Calculated properties

| Compound | Symmetry | Case | Method | Remark | Result |
|---|---|---|---|---|---|
| GdYO2 | R3m | +2% biaxial strain in the (0001) plane | r2SCAN+rVV10 | - | magnetic moment 1.97 μB per atom |
| L12 Au3Pt | #221 | +1% uniaxial strain along [111] | RPBE | doubtful: the k-mesh, or the interpolation on it, may be too coarse | DOS near E_F (about ±0.2 eV) 0.460 states/eV per atom; mean Fermi speed 6.792 10⁵ m/s |
| In3PSb2 | #139 | at 3 GPa | r2SCAN | - | mean atomic volume 24.8 Å³ per atom |
| Al6Ru3Ti | #38 | at 20 GPa | r2SCAN | - | longest Al bond length in the first coordination shell 2.989 Å; volumetric strain -9.123 % |